{"formula": "CsCl-type PdMn", "case": "+2.4% equibiaxial strain in (001)", "xc": "LDA", "remark": "not the ground state; doubtful", "ΔE vs. the undeformed cell [meV per atom]": -2.185}
{"formula": "ZnGaInO4", "sg": "#160", "case": "+0.5% equibiaxial strain in (10-10)", "xc": "PET-MAD-S 1.6 (machine-learned potential)", "ΔE vs. the undeformed cell [meV per atom]": 0.475, "average in-plane normal stress (+ tensile, − compressive) [GPa]": 1.276}
{"formula": "B1 TlCl", "case": "-1% equibiaxial strain in (110)", "xc": "PET-OMat-S (machine-learned potential)", "ΔE vs. the undeformed cell [meV per atom]": 0.588, "average in-plane normal stress (+ tensile, − compressive) [GPa]": -0.282}
{"formula": "Hg2Cd2STe3", "sg": "#156", "case": "-1% equibiaxial strain in (0001)", "xc": "SevenNet-0 (machine-learned potential)", "ΔE vs. the undeformed cell [meV per atom]": 1.073, "average in-plane normal stress (+ tensile, − compressive) [GPa]": -0.496}
{"formula": "TiBr2Cl", "sg": "#38", "case": "+0.5% equibiaxial strain in (100)", "xc": "r2SCAN+D3(BJ)", "ΔE vs. the undeformed cell [meV per atom]": -0.073, "average in-plane normal stress (+ tensile, − compressive) [GPa]": 0.138}
{"formula": "GaZr3N", "sg": "#63", "case": "+1% strain applied along the [001] axis", "xc": "PET-OMAD-S (machine-learned potential)", "ΔE vs. the undeformed cell [meV per atom]": 1.002, "uniaxial tensile stress (negative in compression) [GPa]": 1.958}
{"formula": "NbHf3O8", "sg": "#65", "case": "-1% strain applied along the [001] axis", "xc": "GGA-PBEsol", "ΔE vs. the undeformed cell [meV per atom]": 0.669, "uniaxial tensile stress (negative in compression) [GPa]": -1.958}
{"formula": "MoMn2N", "sg": "#160", "case": "+2% equibiaxial strain in (11-20)", "xc": "r²SCAN", "remark": "doubtful", "ΔE vs. the undeformed cell [meV per atom]": 9.352, "average in-plane normal stress (+ tensile, − compressive) [GPa]": 6.467}
{"formula": "C10H8N6", "sg": "P21/c", "case": "+3.38% shear strain between [100] and [010]", "xc": "PET-MAD-S 1.6+D3(BJ) (machine-learned potential)", "ΔE vs. the undeformed cell [meV per atom]": 0.260, "tangential stress [GPa]": 0.252}
{"formula": "MnO", "sg": "#166", "case": "-3.6% equibiaxial strain in (0001)", "xc": "rigid-ion Morse (force field)", "remark": "doubtful", "ΔE vs. the undeformed cell [meV per atom]": 24.51, "average in-plane normal stress (+ tensile, − compressive) [GPa]": -10.55}
{"formula": "Pd3Co2In2", "sg": "C2/m", "case": "+3% biaxial strain in the (100) plane", "xc": "PET-OMat-S (machine-learned potential)", "ΔE vs. the undeformed cell [meV per atom]": 7.869, "average in-plane normal stress (+ tensile, − compressive) [GPa]": 2.440}
{"formula": "Na2O", "sg": "#227", "case": "-1% equibiaxial strain in (111)", "xc": "r²SCAN", "ΔE vs. the undeformed cell [meV per atom]": 0.495, "average in-plane normal stress (+ tensile, − compressive) [GPa]": -0.192}
{"formula": "LaPtAu2", "sg": "C2/c", "case": "+0.8% uniaxial strain along [100]", "xc": "MACE-MPA-0 (machine-learned potential)", "ΔE vs. the undeformed cell [meV per atom]": 0.283, "uniaxial tensile stress (negative in compression) [GPa]": 0.500}
{"formula": "C8H7SbTe2", "sg": "#4", "case": "-1.5% equibiaxial strain in (001)", "xc": "rVV10", "ΔE vs. the undeformed cell [meV per atom]": 0.796, "average in-plane normal stress (+ tensile, − compressive) [GPa]": -0.616}
{"formula": "Pd5Co3", "sg": "#123", "case": "-1.5% equibiaxial strain in (001)", "xc": "MEAM (force field)", "ΔE vs. the undeformed cell [meV per atom]": 6.634, "average in-plane normal stress (+ tensile, − compressive) [GPa]": -5.379}
{"formula": "AlAuSc", "sg": "#190", "case": "-0.8% equibiaxial strain in (10-10)", "xc": "HSE06", "remark": "doubtful: the k-mesh, or the interpolation on it, may be too coarse", "ΔE vs. the undeformed cell [meV per atom]": 1.439}
{"formula": "TiSnBa2O6", "sg": "#225", "case": "-3% strain applied along the [110] axis", "xc": "PET-MAD-S 1.6 (machine-learned potential)", "ΔE vs. the undeformed cell [meV per atom]": 10.65, "uniaxial tensile stress (negative in compression) [GPa]": -8.625}
{"formula": "L21 AlCo2Ti", "case": "+2% strain applied along the [001] axis", "xc": "EAM (force field)", "ΔE vs. the undeformed cell [meV per atom]": -0.480, "uniaxial tensile stress (negative in compression) [GPa]": -0.589}
{"formula": "Ga5InP6", "sg": "#25", "case": "shear strain of +0.75% between the [100] and [010] directions", "xc": "GFN1-xTB (tight binding)", "ΔE vs. the undeformed cell [meV per atom]": 0.106, "tangential stress [GPa]": 0.193}
{"formula": "Ag2CaSi2", "sg": "#139", "case": "-2.4% equibiaxial strain in (100)", "xc": "SevenNet-0 (machine-learned potential)", "ΔE vs. the undeformed cell [meV per atom]": 8.450, "average in-plane normal stress (+ tensile, − compressive) [GPa]": -2.984}
{"formula": "YLa7O12", "sg": "#6", "case": "-1.6% equibiaxial strain in (001)", "xc": "PET-OMat-S (machine-learned potential)", "ΔE vs. the undeformed cell [meV per atom]": 4.850, "average in-plane normal stress (+ tensile, − compressive) [GPa]": -3.151}
{"formula": "Sn5STe4", "sg": "#44", "case": "+1.5% equibiaxial strain in (100)", "xc": "GGA-PBEsol", "ΔE vs. the undeformed cell [meV per atom]": 3.447, "average in-plane normal stress (+ tensile, − compressive) [GPa]": 1.199}
{"formula": "AlNi2Mg2", "sg": "#71", "case": "shear strain of +4.5% between the [001] and [100] directions", "xc": "MACE-MPA-0 (machine-learned potential)", "ΔE vs. the undeformed cell [meV per atom]": 4.263, "tangential stress [GPa]": 1.943}
{"formula": "HfW2O8", "sg": "P-3m1", "case": "+2% biaxial strain in the (0001) plane", "xc": "rev-vdW-DF2", "ΔE vs. the undeformed cell [meV per atom]": 4.832, "average in-plane normal stress (+ tensile, − compressive) [GPa]": 2.021}
{"formula": "Ta4SeS11", "sg": "Pm", "case": "+1% biaxial strain in the (010) plane", "xc": "r2SCAN+D3(BJ)", "ΔE vs. the undeformed cell [meV per atom]": 1.403, "average in-plane normal stress (+ tensile, − compressive) [GPa]": 1.205}
{"formula": "PtHf3Se8", "sg": "#1", "case": "-2% equibiaxial strain in (001)", "xc": "SevenNet-l3i5+D3(BJ) (machine-learned potential)", "ΔE vs. the undeformed cell [meV per atom]": 5.013, "average in-plane normal stress (+ tensile, − compressive) [GPa]": -1.849}
{"formula": "CuRu2Ti3", "sg": "#123", "case": "+0.8% strain applied along the [001] axis", "xc": "PET-MAD-S 1.6 (machine-learned potential)", "ΔE vs. the undeformed cell [meV per atom]": 0.359, "uniaxial tensile stress (negative in compression) [GPa]": 1.035}
{"formula": "palladosilicide (Pd2Si)", "case": "-1.5% strain applied along the [11-20] axis", "xc": "SevenNet-0 (machine-learned potential)", "ΔE vs. the undeformed cell [meV per atom]": 0.655, "uniaxial tensile stress (negative in compression) [GPa]": -0.998}
{"formula": "SnCdAs2", "sg": "#40", "case": "-1.5% equibiaxial strain in (001)", "xc": "PET-MAD-S 1.6 (machine-learned potential)", "ΔE vs. the undeformed cell [meV per atom]": 2.403, "average in-plane normal stress (+ tensile, − compressive) [GPa]": -0.911}
{"formula": "Cd2Al2Se3Te2", "sg": "P-3m1", "case": "+1.5% biaxial strain in the (0001) plane", "xc": "r2SCAN+D3(BJ)", "ΔE vs. the undeformed cell [meV per atom]": 3.580, "average in-plane normal stress (+ tensile, − compressive) [GPa]": 1.479}
{"formula": "Pb7Se3Te4", "sg": "#166", "case": "-0.8% strain applied along the [0001] axis", "xc": "r²SCAN", "ΔE vs. the undeformed cell [meV per atom]": 0.305, "uniaxial tensile stress (negative in compression) [GPa]": -0.350}
{"formula": "Ga4SbAs3", "sg": "#8", "case": "+1.5% strain applied along the [001] axis", "xc": "GFN1-xTB (tight binding)", "ΔE vs. the undeformed cell [meV per atom]": 1.329, "uniaxial tensile stress (negative in compression) [GPa]": 1.129}